Sn$_4$C$_3$Ge (No. 156), +2% uniaxial strain along [1-100] by rev-vdW-DF2 => lattice constant a 3.758 Å, lattice constant c 12.65 Å, density 6.325 g/cm³, mean distance to the nearest neighbour 2.260 Å, shortest distance from C to its first shell of neighbours 2.208 Å, longest distance from C to its first shell of neighbours 2.271 Å
ordered GaTe$_{0.25}$Se$_{0.5}$S$_{0.25}$ (No. 8), -2.4% biaxial strain in the (001) plane by rev-vdW-DF2 => longest distance from Se to its first shell of neighbours 2.462 Å, strain normal to the (001) plane 1.871 %
Li2PdIn (F-43m) by DFT (PBE) (remark: without LO-TO splitting) => top optical phonon 362 cm-1
Zr2N2O (P1) by DFT (r2SCAN) => calculated smallest direct gap 2.335 eV
PtZrTiS$_6$, two-dimensional crystal by PBE+SOC => mean electron mass 1.01 m_e
FePt$_2$Ni (No. 123) by DFT (PBEsol) => lattice constant a 3.810 Å, lattice constant c 3.630 Å, density 15.90 g/cm³, mean distance to the nearest neighbour 2.631 Å; vs expt.: a = 3.871, c = 3.635 Å (ferronickelplatinum), density 15.39 g/cm³ (ferronickelplatinum)
NaLuS$_2$ (sodium lutetium sulfide) (No. 166), +2.4% shear strain between [1-100] and [11-20] by DFT (PBE) (remark: doubtful) => mean electron mass 0.52 m_e
Hg3Zn (Pm-3m) by DFT (PBE) (remark: doubtful) => mean Fermi velocity 12.43 10⁵ m/s
ordered Hf$_{0.5}$Zr$_{0.5}$SiO$_4$ (No. 82) by MACE-MPA-0 (machine-learned potential) => volume 10.1 Å³/atom
ZrWSi (Ima2) by DFT (LDA) => volume 16.1 Å³/atom
Mg$_4$CuO$_5$ (No. 87) by HSEsol => net moment 0.10 μB/atom
α-lithium aluminate, +2.4% biaxial strain in the (0001) plane, other dimensions held by GW (G₀W₀@PBEsol) => calculated smallest direct gap 8.607 eV
HfZr$_2$GeO$_8$ (No. 115), at 4 GPa by PET-OMAD-S+D3(BJ) (machine-learned potential) => volume 10.4 Å³/atom
Ni$_3$Nb$_2$O$_8$ (No. 15) by PBE+U => energy of formation -2.20 eV/atom
4H-germanium (No. 194), started as P63/mmc by GFN1-xTB (tight binding) => bulk modulus 70 GPa; vs expt.: Ge (Fd-3m): bulk modulus 74.9 GPa (298 K)
Ti$_2$AgCu (No. 99) by DFT (LDA) => density of states within about 0.2 eV of the Fermi level 0.558 states/eV per atom, mean Fermi velocity 3.948 10⁵ m/s
PdNi2 (I4/mmm), spins alternating (110) planes by WC (remark: doubtful: it includes the strain energy of another functional's geometry) => energy relative to the ferromagnetic start 58.83 meV per Ni atom
ordered Al$_{0.5}$In$_{0.5}$N (No. 6) by PET-OMat-S (machine-learned potential) => volume 10.8 Å³/atom
ordered Ta$_{0.8}$Nb$_{0.2}$N (No. 187) by DFT (LDA) => density of states within about 0.2 eV of the Fermi level 0.043 states/eV per atom
ScInAl$_2$S$_6$ (No. 146) by MACE-MPA-0 (machine-learned potential) => shear modulus (Hill average) 34.11 GPa, Young's modulus (Hill average) 90.35 GPa, elastic constant C11 136.1 GPa, elastic constant C12 69.18 GPa, elastic constant C13 55.90 GPa, elastic constant C33 138.6 GPa
rock-salt hafnium carbide (No. 225), -3% biaxial strain in the (001) plane, other dimensions held by DFT (PBE) (remark: without LO-TO splitting) => top optical phonon 517 cm-1
ordered GeS$_{0.75}$Se$_{0.25}$ (No. 166) by DFT (PBEsol) => volume 19.6 Å³/atom
AgAlO$_2$ (silver aluminate) (No. 166) by MACE-MPA-0 (machine-learned potential) => energy of formation -1.96 eV/atom
ordered BaZr$_{0.5}$Ti$_{0.5}$O$_3$ (No. 99), -3% biaxial strain in the (001) plane by B3LYP => calculated smallest direct gap 4.536 eV